Computed values

[PBEsol] ordered In₀.₇₅Al₀.₂₅P [P3m1, no. 156]: hole eff. mass (directional harmonic avg.) = 0.219 mₑ